Relaxed structures from a DFT study of these cases:
- (benzene)(1,3-cyclohexadiene)ruthenium adsorbed on amorphous Al2O3 with 7.2 OH per nm²
- the reaction O-H* + Ru(C6H6)(chd) → O-Ru(C6H6)(chd·H)* (Ru(C6H6)(chd) = (benzene)(1,3-cyclohexadiene)ruthenium) on amorphous Al2O3 with 7.2 OH per nm²
- the reaction O-H* + Ru(C6H6)(chd) → O-Ru(chd)(C6H6·H)* (Ru(C6H6)(chd) = (benzene)(1,3-cyclohexadiene)ruthenium) on amorphous Al2O3 with 7.2 OH per nm²
- the reaction Ru(C6H6)(chd) → Ru(C6H6)* + chd (with further changes of bonds; Ru(C6H6)(chd) = (benzene)(1,3-cyclohexadiene)ruthenium) on amorphous Al2O3 with 7.2 OH per nm²

They can include metastable forms and reference structures, such as a clean host or a free molecule. Learned potentials proposed many of the starting structures, and made any amorphous part.

A slab (Al36C12H28O61Ru), relaxed in r2SCAN+rVV10 with the first 52 atoms held:
138
Lattice="10.3634 0 0 -0.0736 10.699 0 0 0 32.5" pbc="T T F"
H 0.559 4.656 6
H 9.607 0.713 6.198
H 5.632 10.403 6.731
O 0.467 5.129 6.828
O 9.748 10.666 6.761
H 9.216 6.821 7.071
O 5.081 10.394 7.52
H 5.85 3.325 7.611
H 1.074 0.032 7.696
O 8.667 6.339 7.703
O 9.895 2.857 7.856
O 7.309 9.059 7.923
O 7.394 1.112 8.008
O 5.21 2.731 8.013
O 2.407 3.369 8.13
Al 9.449 4.684 8.081
Al 1.776 5.05 8.104
O 2.843 6.349 8.106
Al 8.641 10.293 8.097
O 1.708 0.529 8.281
Al 1.059 2.227 8.485
Al 5.694 1.061 8.626
O 7.882 4.029 8.639
O 9.609 8.793 8.656
Al 8.473 2.212 8.85
Al 5.698 9.097 8.78
Al 8.071 7.672 8.858
O 3.776 9.044 9.201
Al 3.864 3.176 9.336
O 0.419 4.942 9.326
O 9.387 0.712 9.424
Al 3.141 7.388 9.432
O 4.031 1.361 9.509
O 6.329 7.542 9.528
Al 2.936 10.63 9.5
O 5.972 10.427 9.972
Al 6.879 4.149 10.114
O 0.801 2.328 10.245
O 5.134 4.168 10.174
Al 10.305 8.272 10.16
O 1.593 7.613 10.329
O 9.011 7.104 10.36
O 7.605 2.534 10.503
O 2.728 4.054 10.619
Al 0.226 0.58 10.739
O 4.096 6.629 10.674
Al 0.954 4.024 10.782
O 1.936 10.629 10.955
O 7.274 5.504 11.122
Al 5.875 6.843 11.183
O 9.971 9.604 11.252
Al 4.009 4.947 11.604
Al 8.886 5.938 11.692
Al 5.957 10.148 11.664
O 10.057 4.558 11.967
Al 8.079 1.783 12.055
Al 1.949 7.258 12.066
O 9.826 1.387 12.214
O 6.331 8.409 12.177
O 7.269 0.323 12.444
O 4.459 10.598 12.522
O 2.442 5.637 12.553
O 5.229 5.941 12.616
O 0.229 7.451 12.695
O 4.485 3.55 12.788
Al 2.583 10.37 12.761
Al 10.042 9.169 12.9
O 2.718 8.495 13.013
O 7.584 3.027 13.193
O 2.289 1.444 13.34
O 8.611 5.947 13.507
O 0.864 10.217 13.551
Al 0.427 1.213 13.717
Al 5.979 3.294 13.776
Al 9.694 4.386 13.812
Al 7.004 8.534 13.831
Al 3.462 2.597 13.862
O 8.765 8.688 14.01
Al 5.017 0.116 14.247
Al 2.268 5.363 14.287
Al 5.108 6.142 14.31
O 0.292 2.93 14.379
Al 9.945 7.071 14.455
O 5.025 1.881 14.557
O 0.548 5.541 14.556
H 1.215 3.261 14.715
O 6.461 9.995 14.747
O 2.628 3.768 14.848
O 6.475 7.148 14.785
O 3.536 10.007 14.848
O 9.415 0.916 14.939
O 6.025 4.704 14.91
O 3.472 6.582 14.862
Al 2.808 8.375 14.896
Al 7.616 5.64 15.053
O 0.972 8.058 15.233
O 8.63 4.156 15.311
Al 7.974 10.644 15.502
Al 9.076 2.505 15.818
O 8.832 6.754 15.946
H 0.764 8.384 16.119
O 7.507 1.538 16.268
H 6.605 1.865 16.303
H 8.514 7.617 16.289
H 1.724 10.392 16.505
H 1.093 5.726 16.695
O 8.402 9.446 16.718
O 3.121 8.421 16.758
H 3.54 9.284 16.827
H 3.432 1.345 17.11
O 9.944 2.571 17.316
H 3.494 5.38 17.301
H 0.92 0.879 17.432
C 1.698 0.112 17.508
H 0.033 3.389 17.522
H 8.211 9.685 17.625
C 1.437 5.93 17.702
H 4.622 10.084 17.83
C 2.999 0.794 17.949
C 2.802 5.711 18.066
H 9.85 6.568 18.347
C 1.152 9.802 18.529
C 0.517 6.416 18.643
Ru 2.243 7.873 18.56
H 0.075 9.678 18.604
C 3.97 10.557 18.577
H 2.731 1.532 18.713
H 4.737 0.458 19.178
C 3.263 6.006 19.35
C 3.324 9.546 19.504
H 4.3 5.852 19.615
C 1.917 9.607 19.712
C 0.979 6.77 19.934
C 2.354 6.608 20.272
H 3.934 9.228 20.346
H 0.298 7.212 20.651
H 1.466 9.368 20.669
H 2.704 6.929 21.247
